Computed values

Task: estimate the r2SCAN+SOC result for holes in CaAuP in P63/mmc (remark: The undoped crystal's own electrons and holes change the coefficient by 10 μV/K or more up to 10²⁰ per cm³ at 300 K, up to 10²⁰ at 600 K and up to 10²⁰ at 900 K, and the second set's often at heavier doping and lower temperature too. Those values, of which some even have their sign reversed, hang on the overlap, and on giving electrons and holes the same relaxation time. r2SCAN can close a real gap).
Answer: Seebeck coefficient at 900 K (doping 1e+18 per cm³) -35 μV/K, Seebeck coefficient at 900 K (doping 1e+19 per cm³) -33 μV/K, Seebeck coefficient at 900 K (doping 1e+20 per cm³) -11 μV/K and Seebeck coefficient at 900 K (doping 1e+21 per cm³) 53 μV/K

Q: What does HSE06+SOC give for n-type carriers in LaGaOSe2 in Pca21?
A: The Seebeck coefficient at 600 K (doping 1e+18 per cm³) is -589 μV/K, the Seebeck coefficient at 600 K (doping 1e+19 per cm³) is -392 μV/K, the Seebeck coefficient at 600 K (doping 1e+20 per cm³) is -200 μV/K and the Seebeck coefficient at 600 K (doping 1e+21 per cm³) is -66 μV/K.

Q: What does r2SCAN+rVV10 give for B2S2O9 in C2?
A: The mean on site force constant (B) is 488 N/m, the mean on site force constant (S) is 1279 N/m and the mean on site force constant (O) is 439 N/m.

Task: estimate the r2SCAN+U result for In2AlCrO6 in R3 (for T = 300 K).
Answer: lattice thermal conductivity (a) 13 W/(m K), lattice thermal conductivity (b) 13 W/(m K) and lattice thermal conductivity (c) 13 W/(m K)

Q: What does r²SCAN give for half-Heusler HfIrSb?
A: The rms displacement along one axis at 0 K (Hf) is 0.028 Å, the rms displacement along one axis at 0 K (Ir) is 0.027 Å and the rms displacement along one axis at 0 K (Sb) is 0.031 Å.

Task: estimate the r2SCAN+U result for Mg3FeSi2O8 in Pmc21.
Answer: mean phonon frequency (Mg) 323 cm-1, mean phonon frequency (Fe) 204 cm-1, mean phonon frequency (Si) 591 cm-1 and mean phonon frequency (O) 500 cm-1

Task: estimate the HSE06+SOC result for n-type carriers in monoclinic fergusonite LuNbO4.
Answer: Seebeck coefficient at 900 K (doping 1e+18 per cm³) -832 μV/K, Seebeck coefficient at 900 K (doping 1e+19 per cm³) -634 μV/K, Seebeck coefficient at 900 K (doping 1e+20 per cm³) -436 μV/K and Seebeck coefficient at 900 K (doping 1e+21 per cm³) -240 μV/K

Q: What does PBEsol+SOC give for Zr5Sn3N in P63/mcm?
A: The plasma energy (a) is 2.2 eV and the plasma energy (c) is 3.0 eV.

Task: estimate the HSE06+SOC result for n-type carriers in Mg3(AsO4)2 in P21/c.
Answer: Seebeck coefficient at 900 K (doping 1e+18 per cm³) -535 μV/K, Seebeck coefficient at 900 K (doping 1e+19 per cm³) -338 μV/K and Seebeck coefficient at 900 K (doping 1e+20 per cm³) -156 μV/K

Task: estimate the r²SCAN result for α-Li5GaO4.
Answer: mean phonon frequency (Li) 441 cm-1, mean phonon frequency (Ga) 252 cm-1 and mean phonon frequency (O) 421 cm-1

Q: What does r2SCAN+rVV10 give for AgIn2PSe2 in I-4m2 (at 300 K)?
A: The frequency below which heat is carried in 100 nm grains (50%) is 56 cm-1 and the frequency below which heat is carried in 100 nm grains (90%) is 143 cm-1.

Q: What does r2SCAN+rVV10 give for Mn3Si2Te6 in P-31c (at 600 K)?
A: The lattice thermal conductivity is 0.75 W/(m K), the isotopically pure lattice thermal conductivity is 0.75 W/(m K), the lattice thermal conductivity in 100 nm grains is 0.66 W/(m K), the lattice thermal diffusivity is 0.50 mm²/s, the isochoric heat capacity is 1.49 MJ/(m³ K) and the heat capacity weighted anharmonic linewidth percent of frequency is 6.5.